compound & symmetry & case & method & result \\
\hline
InSc2N3 & Immm, No. 71 & (010) face, 9.1 Å film & LDA & ionization potential 4.5 eV \\
TaMoS4 & P-6m2, No. 187 & point defect Cl_S (next to 3 Mo), 1 in 16 & PBE+D3(BJ) & lattice constant a 3.228 Å; lattice constant c 11.89 Å; mean distance from the doped site to its 3 nearest neighbours 2.481 Å; change in volume per atom -0.877 % \\
Sn2Pt2S2SbSe5 & Cm & close pair & PBE+D3(BJ) & shortest distance between the two Sb atoms 3.493 Å \\
HfSnSe2S2 & Cm, No. 8 & - & PBE+D3(BJ) & hole mass (harmonic mean over directions) 0.302 m_e; energy of mixing from HfSnS4 and HfSnSe4 in the P3m1 structure 3.338 meV/atom \\